First-principles data

Compound & Case & Method & Transition-state ν_imag (lower bound) [cm^-1] \\
\hline
α-cristobalite SiO2(101) with 4.9 single silanols per nm² & reaction O-InEt2* + H2O → O-InEt(OH)* + C2H6 (co-reactant's ligand exchange; following O-H* + InEt3 → O-InEt2* + C2H6; the grafted In is bonded to one O and one OH of the surface), 1.63 nm² cell & r2SCAN+rVV10 & 1165 \\